We ran r2SCAN+rVV10 on melt-quenched amorphous Si0.52La0.25Zr0.23O1.875 (remark: a learned potential made the glass; this method failed its lab check; its conductivities tend to be low) and found that its kAF (T = 100 K) is 0.359 W m⁻¹ K⁻¹, its kAF (T = 150 K) is 0.482 W m⁻¹ K⁻¹, its kAF (T = 200 K) is 0.567 W m⁻¹ K⁻¹, its kAF (T = 250 K) is 0.628 W m⁻¹ K⁻¹, its kAF (T = 400 K) is 0.733 W m⁻¹ K⁻¹ and its kAF (T = 500 K) is 0.770 W m⁻¹ K⁻¹.
We ran r2SCAN+rVV10 on melt-quenched amorphous As6In17Sb16Se61 (remark: a learned potential made the glass) and found that its mass density is 5.223 g/cc, its Young's modulus E is 24.978 GPa, its average nearest-neighbor bond length is 2.662 Å and its formation energy relative to the pure elements is -0.323 eV per atom.
We ran r2SCAN+rVV10 on melt-quenched amorphous Ta0.39Nb0.31Hf0.18Ge0.12O2.35 (remark: a learned potential made the glass) and found that its mean Z*_Ge is 3.94 e, its mean Z*_Hf is 5.36 e, its mean Z*_Nb is 5.79 e, its mean Z*_O is -2.35 e and its mean Z*_Ta is 5.93 e.
We ran r2SCAN+rVV10 on amorphous Sn59Zn41 oxide (remark: a learned potential made the glass; this method failed its lab check; its conductivities tend to be low) and found that its kAF (T = 600 K) is 0.931 W m⁻¹ K⁻¹.